First-principles data

PET-OMat-S (machine-learned potential) run on CoPdZn6 (space group No. 123), Pd-site Fe, 1 out of 4 finished: energy of substitution = 1.28 eV
r2SCAN meta-GGA run on YCr4Cu3O12 (space group No. 204), Cr-site Mn, 1 out of 8 (remark: doubtful) finished: energy of substitution = 0.97 eV
r2SCAN meta-GGA run on Sr3MgO (space group No. 221), O-site F, 1 out of 8 finished: energy of substitution = -0.27 eV
HSE06 hybrid DFT run on Ti2GeN (space group No. 166), Ge-site Si, 1 out of 7 finished: energy of substitution = 0.07 eV